Calculated properties

| crystal | space group | method | HSE06-calculated position of the strongest infrared absorption line [cm⁻¹] | band strength A of the most intense infrared absorption with the HSE06 hybrid functional [km/mol per formula unit] | HSE06 total integrated infrared absorption intensity per unit volume [km/mol per Å³] | HSE06-calculated ratio of the strongest infrared line's strength to the summed strength of all lines [%] | highest Γ-point phonon frequency without LO–TO splitting (HSE06) [cm⁻¹] |
|---|---|---|---|---|---|---|---|
| Li<sub>3</sub>Ag<sub>2</sub>Al<sub>5</sub>S<sub>10</sub> | Pc | HSE06 hybrid DFT | 447 | 1029 | 20.60 | 12 | 503 |